Computed values

Within DFT-PBEsol, the band of the Si-O stretch of O bonded to Hf and Si (mixed with the Si-O stretch of OH bonded to Si; the higher in wavenumber of 2 such; one mode per cell) at the reacting site after the step O-H* + (O)2Hf(C5H5)(NMe2)* → (O)3Hf(C5H5)* + HNMe2 (earlier: HfCp(NMe2)3 binds at O-H and loses NMe2 as HNMe2, then the grafted group loses NMe2 as HNMe2 to another O-H) on amorphous SiO$_{2}$ surface with 4.1 OH groups per nm² (1.5 nm² cell) (remark: one small patch, and a learned potential made the glass; the product may have lower forms) is found to have an average length of the bonds undergoing the stretching vibration of 1.626 Å.